Calculated properties

Formula, Space group, System, Theory, Result
monoclinic Rb2KFeO3, C2/m, -, r²SCAN, net magnetic moment μ 0.00 μB per atom
monoclinic tungsten diphosphide, -, +3% shear strain between [010] and [001], r²SCAN, mean NN distance 2.384 Å; shortest P–neighbor distance in the first coordination shell 2.189 Å; maximum distance from P to its first-shell neighbors 2.766 Å